Simulation summary

With r2SCAN molecular dynamics, we obtain for one impact of a neutral 15 eV Ar atom on dimerized Si(100) (2×1) with a single Cl chemisorbed on every dimer atom (incident along the normal, aimed at a point 0.1 Å from the highest atom, which is Cl, on a line that passes 0.10 Å from Cl 1.9 Å above the top and 0.67 Å from Si at the top, slab at 0 K, depths below the host's highest atom, negative above it) (remark: one trajectory, not a mean) an E_kin,proj(t = 103.6 fs) of 0.40 eV and an E_kin,proj(t = 145.6 fs) of 0.39 eV.